Calculated properties

## monoclinic Pd3NiTi2HfAs4 (space group Pm, no. 6)
r2SCAN meta-GGA results
number of 5d electrons per hafnium atom in filled states: 3.2
occupied Hf 5d band center relative to the Fermi level: -3.31 eV
number of 3d electrons per titanium atom in filled states: 2.9
occupied Ti 3d band center relative to the Fermi level: -2.24 eV
number of 3d electrons per nickel atom in filled states: 8.9
occupied Ni 3d band center relative to the Fermi level: -2.09 eV

## orthorhombic CuTiSi (space group Pnma, no. 62)
r2SCAN meta-GGA results
number of 3d electrons per titanium atom in filled states: 3.0
occupied Ti 3d band center relative to the Fermi level: -1.83 eV
number of 3d electrons per copper atom in filled states: 9.6
occupied Cu 3d band center relative to the Fermi level: -4.12 eV
number of 3p electrons per silicon atom in filled states: 3.4
occupied Si 3p band center relative to the Fermi level: -3.64 eV